Calculations on a Co-for-Ge substitution in rutile GeO2 in P42/mnm (most favourable atomic arrangement for each defect charge) with HSE06 (remark: not checked against measurements) yield a change in formation energy at a hydrostatic volume change of -1.5% (charge -1, Fermi level at the valence band top) of -6 meV, a change in formation energy at a hydrostatic volume change of +1.5% (charge -1, Fermi level at the valence band top) of 2 meV, a change in formation energy at -2% biaxial strain in the (001) plane (charge -1, Fermi level at the valence band top) of -12 meV, a change in formation energy at +2% biaxial strain in the (001) plane (charge -1, Fermi level at the valence band top) of 19 meV, a change in formation energy at -1% strain under uniaxial stress along [100] (charge -1, Fermi level at the valence band top) of 4 meV and a change in formation energy at +1% strain under uniaxial stress along [100] (charge -1, Fermi level at the valence band top) of 8 meV.
With HSE06, we obtain for Cd on Si's site in alpha-quartz SiO2 in P3221 (in its lowest form at each charge) (remark: the supercell may bias an open shell's anisotropy; not checked against measurements) a change in formation energy at a hydrostatic volume change of -1.5% (charge -1, Fermi level at the valence band top) of 81 meV, a change in formation energy at a hydrostatic volume change of +1.5% (charge -1, Fermi level at the valence band top) of -82 meV, a change in formation energy at -2% biaxial strain in the (001) plane (charge -1, Fermi level at the valence band top) of 234 meV, a change in formation energy at -1% strain under uniaxial stress along [100] in the most favourable orientation (charge -1, Fermi level at the valence band top) of 1 meV and a change in formation energy at +1% strain under uniaxial stress along [100] in the most favourable orientation (charge -1, Fermi level at the valence band top) of -100 meV.
With HSE06, we obtain for a substitutional Ta impurity in Si (most favourable atomic arrangement for each defect charge) a change in formation energy at a hydrostatic volume change of -1.5% (charge 0) of 96 meV, a change in formation energy at a hydrostatic volume change of +1.5% (charge 0) of -94 meV, a change in formation energy at -2% biaxial strain in the (001) plane in the most favourable orientation (charge 0) of 46 meV, a change in formation energy at +2% biaxial strain in the (001) plane in the most favourable orientation (charge 0) of -241 meV, a change in formation energy at -1% strain under uniaxial stress along [110] in the most favourable orientation (charge 0) of 11 meV and a change in formation energy at +1% strain under uniaxial stress along [110] in the most favourable orientation (charge 0) of -52 meV.
Calculations on an As-for-Si substitution in 4H-SiC (most favourable atomic arrangement for each defect charge) with HSE06 (remark: not checked against measurements) yield a change in formation energy at a hydrostatic volume change of -1.5% (charge +1, Fermi level at the valence band top) of 41 meV, a change in formation energy at a hydrostatic volume change of +1.5% (charge +1, Fermi level at the valence band top) of -40 meV, a change in formation energy at -2% biaxial strain in the (001) plane (charge +1, Fermi level at the valence band top) of 181 meV, a change in formation energy at +2% biaxial strain in the (001) plane (charge +1, Fermi level at the valence band top) of 2 meV, a change in formation energy at -1% strain under uniaxial stress along [100] (charge +1, Fermi level at the valence band top) of 87 meV and a change in formation energy at +1% strain under uniaxial stress along [100] (charge +1, Fermi level at the valence band top) of 18 meV.